compound	functional	energy relative to the starting structure [eV]
Si: the Si(001) surface with 4 N and 2 H added, structure 15138b	PBEsol	-3.07